DFT results

Within r2SCAN meta-GGA, TaZnRhAl (space group F-43m) is found to have a calculated E_gap of 0.0 eV.